We ran SCAN+rVV10 on tetragonal TiRhCu2 in I4/mmm and found that its mean density of states in a window of roughly ±0.2 eV centred on E_F is 0.401 states/eV per atom and its Fermi velocity averaged over the Fermi surface is 4.097 10⁵ m/s.

We ran vdW-DF-cx on cubic Co4Ti3Fe in Im-3m and found that its mean density of states in a window of roughly ±0.2 eV centred on E_F is 1.508 states/eV per atom, its spin polarisation near the Fermi level is -45.31 % and its maximum spin magnetic moment on a single atom is 2.416 μ_B.

When tetragonal ordered NbTiGe0.5Si0.5 in P4mm is calculated with optB86b-vdW, the mean density of states in a window of roughly ±0.2 eV centred on E_F is 0.646 states/eV per atom.

We ran PBEsol on hexagonal IrRhZn4Si2 in P-6m2 and found that its mean density of states in a window of roughly ±0.2 eV centred on E_F is 0.180 states/eV per atom, its isotropic shear modulus μ (Hill approximation) is 68.27 GPa, its VRH Young's modulus is 179.4 GPa, its single-crystal elastic constant C11 is 299.0 GPa, its single-crystal elastic constant C12 is 178.4 GPa and its single-crystal elastic constant C13 is 63.54 GPa.

We ran BEEF-vdW on tetragonal RhAgCu4 in P4/mmm and found that its mean density of states in a window of roughly ±0.2 eV centred on E_F is 0.721 states/eV per atom.

We ran OFR2 on hexagonal FeGeN2 in P63/mmc and found that its mean density of states in a window of roughly ±0.2 eV centred on E_F is 0.391 states/eV per atom, its spin polarisation near the Fermi level is -18.92 % and its maximum spin magnetic moment on a single atom is 1.558 μ_B.

We ran PBEsol on AuCd-type MoIr (under biaxial strain of -1% in the (001) plane) and found that its mean density of states in a window of roughly ±0.2 eV centred on E_F is 0.677 states/eV per atom, its Fermi velocity averaged over the Fermi surface is 5.677 10⁵ m/s, its total energy per atom referenced to zero strain is 6.707 meV atom⁻¹ and its mean in-plane normal stress in the tension-positive convention is -7.618 GPa.

When RuCuBi2O6 in R3 (at 6 GPa) is calculated with PBEsol+SOC (remark: not the ground state), the mean density of states in a window of roughly ±0.2 eV centred on E_F is 0.558 states/eV per atom, the maximum spin magnetic moment on a single atom is 1.041 μ_B and the largest magnitude of the atomic orbital moment μ_L is 0.032 μ_B.

We ran optB86b-vdW on BaAu in P63/mmc and found that its mean density of states in a window of roughly ±0.2 eV centred on E_F is 0.624 states/eV per atom and its Fermi velocity averaged over the Fermi surface is 4.261 10⁵ m/s.

When HfPd2Cu in I4/mmm is calculated with r2SCAN, the mean density of states in a window of roughly ±0.2 eV centred on E_F is 0.362 states/eV per atom, the Fermi velocity averaged over the Fermi surface is 5.604 10⁵ m/s, the polarization-averaged intraband plasma energy is 4.713 eV, the ħω_p,ab is 4.479 eV, the Drude plasma frequency for light polarized along c is 5.149 eV and the product of resistivity and electron mean free path, averaged over directions is 13.95 10⁻¹⁶ Ω m².

When ScRhCu2 in P4/mmm is calculated with LDA, the mean density of states in a window of roughly ±0.2 eV centred on E_F is 0.177 states/eV per atom and the Fermi velocity averaged over the Fermi surface is 5.037 10⁵ m/s.

We ran LDA on tetragonal ZrMoRu in I4mm and found that its mean density of states in a window of roughly ±0.2 eV centred on E_F is 1.029 states/eV per atom and its Fermi velocity averaged over the Fermi surface is 3.271 10⁵ m/s.

We ran PBEsol on rhombohedral Ti3C2 in R-3m and found that its mean density of states in a window of roughly ±0.2 eV centred on E_F is 0.484 states/eV per atom, its polarization-averaged intraband plasma energy is 3.155 eV, its ħω_p,ab is 3.441 eV, its Drude plasma frequency for light polarized along c is 2.485 eV, its product of resistivity and electron mean free path, averaged over directions is 16.93 10⁻¹⁶ Ω m² and its in-plane ρ_0 × λ (⊥ c) is 14.33 10⁻¹⁶ Ω m².

We ran BEEF-vdW on tetragonal Hf2TiC3 in I4/mmm (in the Hf2ZrC3 lattice) and found that its mean density of states in a window of roughly ±0.2 eV centred on E_F is 0.146 states/eV per atom.

When rhombohedral Hf2CS in R3m is calculated with PBEsol (remark: doubtful: the average over energy may be far from the value at the Fermi level itself, and can even change the other way), the mean density of states in a window of roughly ±0.2 eV centred on E_F is 0.107 states/eV per atom.

When Y4As3Sb in Cmmm (on the lattice of Sc4As3Sb) is calculated with LDA, the mean density of states in a window of roughly ±0.2 eV centred on E_F is 0.137 states/eV per atom.